DFT results

| Formula | Method | Stretched Mo-H bond length in the TS geometry (bond breaking) [Å] | Absolute value of the transition-state imaginary frequency, frozen slab [1/cm] | Transition-state net Bader charge of the adsorbate [e] | Zero-point energy correction to the forward activation energy [eV] |
|---|---|---|---|---|---|
| reaction MoH(NH3)Cp2* → Mo(NH3)Cp2* + H* on Mo/N-terminated β-Mo2N(001) | rev-vdW-DF2 | 2.38 | 477 | -1.61 | -0.08 |